DFT results

## ordered Rb0.75Li0.25Br (R-3c), temperature: 300
PET-MAD, anharmonic (SCPH), on a structure that the potential relaxed and DFT didn't results
anharmonicity σ, without zero-point motion, at 300 K by SCPH in a learned potential: 0.38